compound & space group & system & functional & remark & result \\
\hline
SnPb₅Si₄Ge₂ & Cm, No. 8 & - & vdW-DF2 & - & density of states within about 0.4 eV of the Fermi energy 0.123 states/eV per atom \\
Al2Cu3Ge & R-3m & - & r2SCAN meta-GGA & - & calculated band gap 0.0 eV \\
Hf₂NbV₅S₁₂ & P1, No. 1 & +3.6% biaxial strain in the (001) plane & DD-r2SCANH+SOC & - & calculated band gap 1.2 eV \\
Ba₅Ta₄O₁₅ & P3̄m1, No. 164 & - & DFT (PBEsol) & - & min. optical phonon freq. at Γ (imag. as negative) 64.75 cm⁻¹ \\
VSiC₂ & R3m, No. 160 & on the lattice of MoSiC2 & PBEsol+DMFT & - & max. long-lived d moment (PM state) 0.239 μB; largest instantaneous d-shell moment m_inst 1.713 μB; mass enhancement m*/m 1.228 \\
AlB2-type NbB2 & P6/mmm & - & OFR2 & - & average volume per atom 9 Å^3/atom \\
BaPtZn2Sn & I4mm & - & HSE06 hybrid DFT & - & min. optical phonon freq. at Γ (imag. as negative) 47.69 cm⁻¹ \\
RbTl₃Si₂Se₆ & P1, No. 1 & - & SG4 & doubtful: it includes the strain energy of another functional's geometry & formation enthalpy -0.5 eV per atom \\